Computed values

According to DFT-PBEsol, MgZrPtAg [F-43m] (remark: without LO-TO splitting) has a top zone-centre optical mode of 258 cm-1.

According to rVV10, NiWTe [P3m1] has a D(E) averaged from about 0.2 eV below to about 0.2 eV above E$_F$ of 0.922 states/eV per atom, a mean carrier speed at the Fermi energy of 2.579 10⁵ m/s, a G$_{VRH}$ of 23.59 GPa, a Hill Young's modulus E$_H$ of 64.86 GPa, an elastic stiffness constant C$_{11}$ of 128.1 GPa and an elastic stiffness constant C$_{12}$ of 49.64 GPa.

At the rigid-ion Morse (force field) level, ordered Ba$_{0.5}$Sr$_{0.5}$Si$_4$O$_9$ [P312] shows an isotropic aggregate V$_S$ of 3.301 km s⁻¹ and a θ$_D$^el of 473.2 K.

According to PET-MAD-S 1.6 (machine-learned potential), YZrZnCd [I4/mmm] has a lowest optical phonon frequency at Γ (imaginary shown as negative) of 57.38 cm-1.

According to DFT (r2SCAN), ZrTaW8 [P-1] (remark: without LO-TO splitting) has a top zone-centre optical mode of 275 cm-1.

At the r2SCAN+rVV10 level, Pb$_3$Sc$_4$O$_9$ [R$\bar{3}$] shows an effective mass of electrons of 0.41 m₀.

According to optPBE-vdW, Ba$_2$CaPbSe$_4$ [P2/m] has a formation energy per atom of -1.75 eV atom⁻¹.

According to DFT (r2SCAN), Ca$_2$LuWO$_6$ [C2/m] has a formation energy per atom of -3.07 eV atom⁻¹.